Formula & Symmetry & Functional & Result \\
\hline
MnSi2 & I4/mmm & DFT (r2SCAN) & isotropic Poisson ratio (VRH) 0.218 \\
orthorhombic SnZrSe4 & Cmc21 & GW (G0W0@r2SCAN) & calculated energy gap 1.11 eV \\